Calculated properties

[r2SCAN] In2Ga2Al3Sb7 [P1], neutral Ga-on-In antisite (site 1 of 2), 28-atom cell, from the pure elements: energy of formation = 0.04 eV
[PBEsol] LiYbCu2P2 [P-3m1]: N(E) within ~0.2 eV of E_F = 0.996 states/eV per atom
[PBEsol] Ta3WTi2C6 [P-1], neutral antisite Ta on the Ti sublattice, pure-element reservoirs, 24-atom supercell: energy of formation = 0.68 eV
[SCAN] Ca2MnBr6 [C2/m], sheet, 2 layers: ionisation energy = 6.85 eV
[PBEsol] RbBS2, (11-20) film, about 8 Å thick, with K for the outermost Rb: mean NN distance = 2.121 Å, z_max − z_min of the atomic positions = 6.911 Å, minimum distance d_min from a substitution site to any atom in the rest of the slab = 3.003 Å
[r2SCAN] V2CoNi2Si4 [P3m1], (11-20)-oriented surface, 3.8 Å thick: magnetic moment = 0.60 μB per atom
[GW (G0W0@r²SCAN)] PbSnSSe [Cm]: theoretical largest spacing between adjacent energy levels near the Fermi level = 0.995 eV, theoretical occupied-unoccupied gap = 0.995 eV
[HSE06] CaYPt2 [Fm-3m], (110)-oriented surface, 7.3 Å thick (remark: doubtful: it includes the strain energy of another functional's geometry): surface energy σ = 0.95 J/m^2
[r²SCAN+SOC] BaIrRhP2 [I-4m2], (100) surface, 3.9 Å film: N(E) within ~0.2 eV of E_F = 1.040 states/eV per atom
[revPBE0] FeBiSbF8 [Cm]: magnetic moment = 0.36 μB per atom
[r2SCAN] CaScCu2Ga2 [P-3m1], (11-20) surface, 8.6 Å film: electron work function = 4.01 eV
[HSE06] cementite-type Cr3C, (001)-oriented surface, 4.5 Å thick: electron work function = 4.66 eV
[PBEsol] NbTi3O8 [C2/m], substitutional In on the Ti site (site 1 of 2), 1 out of 12: N(E) within ~0.4 eV of E_F = 0.427 states/eV per atom
[optB86b-vdW] MnNiSn [F-43m], (110)-oriented surface, 10.2 Å thick: magnetic moment = 1.28 μB per atom
[r2SCAN] SrH4O2Cl2 [C2/c], substitutional S on the Cl site, 1 out of 8 (remark: doubtful: it includes the strain energy of another functional's geometry): substitution energy E_sub = 3.24 eV
[PBEsol] Mg3Pb5S8 [Amm2], neutral S vacancy defect (site 2 of 6), pure-element reservoirs, 32-atom supercell: energy of formation = 2.72 eV
[LAK] K2MgH4 [I4/mmm], (001)-oriented surface, 13.4 Å thick: ionisation energy = 3.91 eV
[r²SCAN+D3(BJ)] Sc2GaSn3 [I41/amd], (001)-oriented surface, 15.1 Å thick: N(E) within ~0.2 eV of E_F = 0.482 states/eV per atom
[r2SCAN] Ti4Ni2O [Fd-3m], substitutional N on the O site, 1 out of 4: substitution energy E_sub = 1.66 eV
[PBEsol] V3Mo2 [R-3m]: N(E) within ~0.4 eV of E_F = 0.948 states/eV per atom
[MACE-MPA-0 (machine-learned potential)] NbRu3Ge2 [P4/mmm] (remark: without LO-TO splitting): top zone-centre optical mode = 226 cm⁻¹
[r2SCAN] LaNiAgSi2 [P4/nmm], neutral Ni vacancy defect, calculated in a cell of 30 atoms: avg. 1NN radial relaxation around the defect (+ outward, − inward) = 0.199 Å, maximum displacement of a host atom from its unrelaxed position = 0.245 Å
[r2SCAN] CrIr2Rh [I4/mmm], (100)-oriented surface, 7.5 Å thick: magnetic moment = 0.46 μB per atom
[r2SCAN] Mg3Nb2O7F [P1], close dopant pair (remark: doubtful: it includes the strain energy of another functional's geometry): pair interaction energy (negative = attractive) = 0.057 eV